formula, symmetry, case, functional, result
Mo2CrB2, P4/mbm, "(100) surface, ending in half a plane of Cr over B", DFT (r2SCAN), "shift of the outer Cr atoms toward the vacuum, relative to the slab midplane 0.14 angstrom"
Al8 Cr4 Nd1(1 1 0), #139, terminated by a half layer of Cr over 2 Al, DFT (r2SCAN), "shift of the outer Cr atoms toward the vacuum, relative to the slab midplane -0.12 angstrom"
Al2 Ba2 S5(1 0 0), #15, terminated by S over S and Ba, r²SCAN+rVV10, "shift of the outer S atoms toward the vacuum, relative to the slab midplane 0.01 angstrom"
Mn2 Pr1 Si2(1 0 1), #139, terminated by a half layer of Pr over Mn, DFT (r2SCAN), "shift of the outer Pr atoms toward the vacuum, relative to the slab midplane -0.23 angstrom"